DFT results

Q: What does r²SCAN on HSE06 geometries give for a fluorine atom occupying an oxygen lattice site adjacent to a carbon atom occupying an oxygen lattice site in orthorhombic HfO2 (Pca2_1) (charge 0, spin 1/2, on the O site with 3 Hf at a mean 2.10 Å and the O site with 4 Hf at a mean 2.18 Å, about C1 symmetry, nucleus: Hf with 6 O at 2.04 to 2.29 Å and 1 C at 2.23 Å, 2.23 Å from the atom with the most spin) (remark: this charge is never the stable one; the electron may be partly the host's own)?
A: The net spin within the atom's Voronoi cell is 0.050 electrons.